First-principles data

Q: What does BEEF-vdW give for Ga₃AgBa (100) (space group I4mm) (d_slab = 9.0 Å) (remark: doubtful)?
A: The density of states N(E) averaged over approximately E_F ± 0.2 eV is 0.642 states/eV per atom.

Task: estimate the hybrid DFT (HSE06) result for TaFr₂OCl₅ (100) (space group I4mm) (d_slab = 7.1 Å).
Answer: calculated E_g^dir 4.307 eV